Computed values

When the model's 3 Zr atoms bonded to six O and one N in the amorphous ZrO2 in a stack of amorphous ZrO2 sandwiched between TiN(001) electrodes with 5.2 additional O atoms/nm² is calculated with PBEsol on r2SCAN geometries (remark: atoms' shifts narrowly missed their lab check; one small model of the interface; the shift's zero is unsure by a few tenths of an eV), the average initial-state Zr 3d core-level shift relative to the mean line in amorphous ZrO2 3 to 5.5 Å from the metal is 0.22 eV, the Zr 3d ΔBE (initial state, min) vs. the a-ZrO2 average at 3–5.5 Å from the metal is 0.17 eV and the maximum initial-state ΔEB(Zr 3d) relative to the mean EB at 3–5.5 Å from the metal in amorphous ZrO2 is 0.27 eV.